{"formula": "amorphous Si3N4 surface with 4.3 NH2 and 4.3 NH groups per nm²", "case": "N atom (in C6H18HfN3; bonded to 2 C and Hf, and to Si of the surface) of the adsorbed product of the step N-H* + Hf(NMe2)4 → N-Hf(NMe2)3* + HNMe2, adsorbed at a surface density of 0.86 × 10¹⁴ per cm²", "xc": "r²SCAN ΔSCF on r²SCAN+rVV10 geometries", "remark": "its lab check passed, but had no case like this; one small patch, and a learned potential made the glass; the surface is metastable, as it has a lower form; the product may have lower forms", "binding energy E_b of the nitrogen 1s level with respect to the vacuum level of the surface without adsorbates (calibrated to one measured line) [eV]": 402.59, "nitrogen 1s core-electron binding energy shift (ΔCEBE) from the same level in the substrate [eV]": 1.57, "initial-state term of ΔE_B(N 1s) relative to the substrate line [eV]": 1.46, "N 1s XPS shift due to final-state effects, measured from the substrate's own peak [eV]": 0.11}